Computed values

[HSE06 ΔSCF on r2SCAN geometries] amorphous oxide of In and Ga in the atomic ratio 3:1, In atom (with a share of the trapped electrons; neighbours O at 2.08, 2.12, 2.17, 2.26 and 2.28 Å; nearest metal In at 2.71 Å; 2.68 Å from the defect) at interstitial H (charge -1; as a hydroxyl; nearest metals In at 2.4 Å, Ga at 2.6 Å, In at 2.6 Å, In at 2.7 Å and In at 2.8 Å) (remark: not checked against measurements; a learned potential made the glass; it may ionize in a larger cell; metals trap two of the electrons, and in HSE06 such forms are almost never as stable as charge +1; without the cell's charged background, about 0.2 eV higher per unit of positive charge): In 3d binding energy relative to the average for indium in the defect-free film = -0.84 eV
[r²SCAN] fcc Au Σ11 (113)[1-10] symmetric tilt grain boundary containing Cl solute, 1 solute atom per 0.71 nm² (remark: not checked against measurements): surface segregation energy from a substitutional site in bulk Au, solute at its most stable site on either fracture surface (negative if bound) = -2.58 eV
[GGA-PBEsol] clean Mo(110), band of the Si-H stretch of SiH bonded to three Mo (one mode per cell) at the reacting site after the step SiH3(NiPr2) → SiH3* + NiPr2*, simulation cell of 1.1 nm² (remark: the product may have lower forms): average bond length for the stretching mode = 1.504 angstrom
[r2SCAN with semicore states] amorphous oxide of In and Ga in the atomic ratio 2:1, Ga atom (bonded to 4 O at 1.81 to 1.86 Å), quenched structure 5, no defects (remark: such values missed their lab check; a learned potential made the glass): NQCC C_Q for Ga-71 = 20.0 MHz